Calculated properties

| formula | symmetry | method | result |
|---|---|---|---|
| LuOBr | R-3m | GGA-PBE | mass density 6.71 g/cm3; E_hull (compound itself excluded from the hull) -57 meV per atom; cohesive energy per atom 5.74 eV/atom |
| SmMo2Al4 | I4/mmm | r²SCAN | mass density 6.11 g/cm3; E_hull (compound itself excluded from the hull) 33 meV per atom; Fermi-level density of states 0.49 per eV per atom |
| RbAgZnBr4 | I-4 | r²SCAN | mass density 3.57 g/cm3; cohesive energy per atom 2.61 eV/atom |
| elpasolite Cs2KCuF6 | - | r²SCAN | mass density 4.47 g/cm3; E_hull (compound itself excluded from the hull) -43 meV per atom; cohesive energy per atom 3.74 eV/atom |
| LiGa2O3(OH) | Pm | r²SCAN | mass density 4.87 g/cm3; cohesive energy per atom 4.52 eV/atom |
| K2HfSe3 | C2/c | GGA-PBE | mass density 4.13 g/cm3; cohesive energy per atom 4.02 eV/atom |
| TeI2 | P21/c | r2SCAN+rVV10 | mass density 5.34 g/cm3; E_hull (compound itself excluded from the hull) 44 meV per atom; cohesive energy per atom 1.87 eV/atom |
| half-Heusler ZrPdPb | - | r²SCAN | mass density 10.07 g/cm3; E_hull (compound itself excluded from the hull) -105 meV per atom; cohesive energy per atom 4.83 eV/atom |